Calculated properties

Compound, Symmetry, Case, Method, Result, lab value
TiS2, P-3m1, +3% biaxial strain in the (0001) plane, PBE+D3(BJ), theoretical band gap 0.00 eV, "unstrained TiS2 (P-3m1): band gap = 0.2 eV (approximate, degenerate semiconductor)"
Ti₃FeRbO₈, No. 8, -, PBE+U, formation energy -3.00 eV/atom, -